We ran HSE06 on cubic Bi2Sn2O7 (-1% biaxial strain in the (110) plane) and found that its V/N is 13 Å^3/atom.